| Compound | Space group | Theory | Result |
|---|---|---|---|
| tetragonal SrCuTe2Se4 | I-42m | r²SCAN+rVV10 | Sr 4d partial density of states at the Fermi level per eV per Sr atom 0.050; Cu 3d partial density of states at the Fermi level per eV per Cu atom 0.28; Te 5s partial density of states at the Fermi level per eV per Te atom 0.053; Te 5p partial density of states at the Fermi level per eV per Te atom 0.72; Se 4p partial density of states at the Fermi level per eV per Se atom 0.34 |
| orthorhombic Sc3Se2 | Pnma | DFT-r2SCAN | Sc 3d partial density of states at the Fermi level per eV per Sc atom 0.55; Se 4p partial density of states at the Fermi level per eV per Se atom 0.036 |
| orthorhombic Ho3CrB7 | Cmcm | DFT-r2SCAN | Ho 5d partial density of states at the Fermi level per eV per Ho atom 0.31; Cr 3d partial density of states at the Fermi level per eV per Cr atom 0.40; B 2p partial density of states at the Fermi level per eV per B atom 0.080 |
| tetragonal Y2IrSn | P4/mmm | DFT-r2SCAN | Y 4d partial density of states at the Fermi level per eV per Y atom 0.53; Ir 5d partial density of states at the Fermi level per eV per Ir atom 0.87; Sn 5s partial density of states at the Fermi level per eV per Sn atom 0.035; Sn 5p partial density of states at the Fermi level per eV per Sn atom 0.28 |